Calculated properties

Compound, Symmetry, Functional, Result, experiment
MgIrGe, Pnma, DFT (r2SCAN), volumetric mass density 9.81 g/cm³; signed distance to the hull of all other phases (positive above) -45 meV per atom; crystal binding energy relative to isolated atoms 4.77 eV/atom; density of states at the Fermi level 0.36 per eV per atom, -
CsNaCdO₂, "I4̄m2, No. 119", DFT (r2SCAN), volumetric mass density 5.11 g/cm³; crystal binding energy relative to isolated atoms 2.96 eV/atom, -
AcOCl (actinium oxychloride), "P4/nmm, No. 129", DFT (PBEsol), volumetric mass density 7.41 g/cm³, density 7.23 g/cm³ (tetragonal)
Na4Ti11O24, Cmcm, DFT (r2SCAN), volumetric mass density 3.53 g/cm³; signed distance to the hull of all other phases (positive above) 7 meV per atom; crystal binding energy relative to isolated atoms 6.32 eV/atom, -
NaSn₃As₄, "R3̄m, No. 166", DFT (r2SCAN), volumetric mass density 5.84 g/cm³; signed distance to the hull of all other phases (positive above) 65 meV per atom; crystal binding energy relative to isolated atoms 2.95 eV/atom; density of states at the Fermi level 0.35 per eV per atom, -
scheelite-type sodium technetate(VII), -, DFT (r2SCAN), volumetric mass density 3.74 g/cm³; signed distance to the hull of all other phases (positive above) -143 meV per atom; crystal binding energy relative to isolated atoms 4.89 eV/atom, -
SbSeBr, F-43m, r²SCAN+rVV10, volumetric mass density 4.98 g/cm³; signed distance to the hull of all other phases (positive above) 43 meV per atom; crystal binding energy relative to isolated atoms 2.78 eV/atom, "SbSeBr (Pnma): density 5.57 g/cm³ (298 K, X-ray)"
Ca₂PdTiO₆, "P2₁/m, No. 11", DFT (r2SCAN), volumetric mass density 4.88 g/cm³; signed distance to the hull of all other phases (positive above) 17 meV per atom; crystal binding energy relative to isolated atoms 5.55 eV/atom, -
Sc₂Ti₃C₅, "R3̄m, No. 166", DFT (r2SCAN), volumetric mass density 4.40 g/cm³; signed distance to the hull of all other phases (positive above) 124 meV per atom; crystal binding energy relative to isolated atoms 6.72 eV/atom; density of states at the Fermi level 0.35 per eV per atom, -
SrAg₄Sb₂, "R3̄m, No. 166", DFT (r2SCAN), volumetric mass density 7.68 g/cm³; signed distance to the hull of all other phases (positive above) 14 meV per atom; crystal binding energy relative to isolated atoms 2.99 eV/atom; density of states at the Fermi level 0.12 per eV per atom, -
TlHgF, "P4mm, No. 99", optB86b-vdW, volumetric mass density 8.99 g/cm³; signed distance to the hull of all other phases (positive above) 124 meV per atom, -
NbZnGa₂, "I4/mmm, No. 139", DFT (r2SCAN), volumetric mass density 7.94 g/cm³; crystal binding energy relative to isolated atoms 3.64 eV/atom; density of states at the Fermi level 0.35 per eV per atom, -
ZrIrSb, F-43m, r²SCAN+rVV10, volumetric mass density 10.71 g/cm³; signed distance to the hull of all other phases (positive above) -327 meV per atom; crystal binding energy relative to isolated atoms 6.55 eV/atom, -
ThPd₂Si₂, "I4/mmm, No. 139", DFT (PBEsol), volumetric mass density 9.53 g/cm³; density of states at the Fermi level 0.45 per eV per atom, -
Na₈PdBi₇Sb₂, "P4/mmm, No. 123", r²SCAN+rVV10, volumetric mass density 6.93 g/cm³; signed distance to the hull of all other phases (positive above) 41 meV per atom; crystal binding energy relative to isolated atoms 2.41 eV/atom; density of states at the Fermi level 0.37 per eV per atom, -
KHg₂Ga₂, "I4/mmm, No. 139", DFT (PBE), volumetric mass density 7.04 g/cm³; signed distance to the hull of all other phases (positive above) 89 meV per atom; crystal binding energy relative to isolated atoms 1.40 eV/atom; density of states at the Fermi level 0.51 per eV per atom, -
K₂TeO₃ (potassium tellurate(IV)), "P3̄, No. 147", DFT (r2SCAN), volumetric mass density 3.49 g/cm³; signed distance to the hull of all other phases (positive above) -104 meV per atom; crystal binding energy relative to isolated atoms 3.72 eV/atom, -
ScSn₅, "Cmcm, No. 63", DFT (PBEsol), volumetric mass density 6.98 g/cm³; density of states at the Fermi level 0.53 per eV per atom, -
NaZn₄Sb₃, "P6₃/mmc, No. 194", DFT (r2SCAN), volumetric mass density 5.44 g/cm³; signed distance to the hull of all other phases (positive above) 9 meV per atom; crystal binding energy relative to isolated atoms 2.01 eV/atom; density of states at the Fermi level 0.04 per eV per atom, -
Sr₅Au₄, "P2₁/c, No. 14", DFT (PBEsol), volumetric mass density 7.51 g/cm³; density of states at the Fermi level 0.52 per eV per atom, -
Ra₂SrCl₆, "I4/mmm, No. 139", r²SCAN+rVV10, volumetric mass density 4.27 g/cm³; signed distance to the hull of all other phases (positive above) 31 meV per atom; crystal binding energy relative to isolated atoms 4.39 eV/atom, -
BaMgS₄, "P4/nbm, No. 125", DFT (r2SCAN), volumetric mass density 3.63 g/cm³; signed distance to the hull of all other phases (positive above) 187 meV per atom; crystal binding energy relative to isolated atoms 3.82 eV/atom, -
ScSI, "Pmmn, No. 59", rev-vdW-DF2, volumetric mass density 3.87 g/cm³; signed distance to the hull of all other phases (positive above) -9 meV per atom, -
Sc₂S₂BrCl, "Pmm2, No. 25", rev-vdW-DF2, volumetric mass density 3.09 g/cm³; signed distance to the hull of all other phases (positive above) 1 meV per atom, -
Rh2UO6, P-31m, r²SCAN+rVV10, volumetric mass density 8.00 g/cm³; signed distance to the hull of all other phases (positive above) 149 meV per atom; crystal binding energy relative to isolated atoms 5.73 eV/atom, -
KNb₄O₆, "P4/mmm, No. 123", DFT (r2SCAN), volumetric mass density 5.93 g/cm³; signed distance to the hull of all other phases (positive above) -12 meV per atom; crystal binding energy relative to isolated atoms 6.45 eV/atom; density of states at the Fermi level 0.26 per eV per atom, -
NaRh₂P₂, "Amm2, No. 38", DFT (r2SCAN), volumetric mass density 5.16 g/cm³; signed distance to the hull of all other phases (positive above) 31 meV per atom; crystal binding energy relative to isolated atoms 4.49 eV/atom; density of states at the Fermi level 0.27 per eV per atom, -
Li₂Be₃Si, "P3̄, No. 147", DFT (r2SCAN), volumetric mass density 1.53 g/cm³; signed distance to the hull of all other phases (positive above) 63 meV per atom; crystal binding energy relative to isolated atoms 3.29 eV/atom; density of states at the Fermi level 0.15 per eV per atom, -
ordered CsBr₀.₅Cl₂.₅, "Pmc2₁, No. 26", r²SCAN+rVV10, volumetric mass density 3.25 g/cm³; signed distance to the hull of all other phases (positive above) 6 meV per atom; crystal binding energy relative to isolated atoms 2.53 eV/atom, -
KMg₂InP, "P4/nmm, No. 129", r²SCAN+rVV10, volumetric mass density 3.28 g/cm³; signed distance to the hull of all other phases (positive above) 87 meV per atom; crystal binding energy relative to isolated atoms 2.62 eV/atom; density of states at the Fermi level 0.23 per eV per atom, -
O1-nickel(IV) oxide, -, r²SCAN+U+rVV10, volumetric mass density 5.21 g/cm³; signed distance to the hull of all other phases (positive above) 151 meV per atom, -
Li3MnOF3, P4/nmm, DFT (r2SCAN), volumetric mass density 3.42 g/cm³; signed distance to the hull of all other phases (positive above) 48 meV per atom; crystal binding energy relative to isolated atoms 4.49 eV/atom, -